Computed values

| Formula | Space group | System | Theory | Result | measured |
|---|---|---|---|---|---|
| Cu5IrMoW | Amm2, no. 38 | - | r²SCAN | density 12.53 g/cm³; mean distance to the nearest neighbour 2.542 Å; lattice constant a 4.268 Å; lattice constant b 5.325 Å; lattice constant c 9.211 Å; mean distance from the Cu site to its 12 nearest neighbours 2.643 Å | - |
| Sc2Al5BN8 | P3m1 | - | PBE | density 3.265 g/cm³; mean distance to the nearest neighbour 1.866 Å; lattice constant a 3.168 Å; lattice constant c 20.34 Å; mean distance from the Sc site to its 4 nearest neighbours 2.047 Å | - |
| SiC | Amm2 | - | PBE | density 3.007 g/cm³; mean distance to the nearest neighbour 1.863 Å; lattice constant a 2.960 Å; lattice constant b 6.515 Å; lattice constant c 9.185 Å; mean distance from the C site to its 4 nearest neighbours 1.856 Å | SiC (hexagonal, P63mc): density 3.2 g/cm³ (300 K) |
| V<sub>6</sub>GaSi | Pm-3 | +1.5% biaxial strain in the (001) plane | PBE | density 6.148 g/cm³; mean distance to the nearest neighbour 2.402 Å; shortest distance from Ga to its first shell of neighbours 2.660 Å; longest distance from Ga to its first shell of neighbours 2.700 Å; strain normal to the (001) plane -1.574 % | - |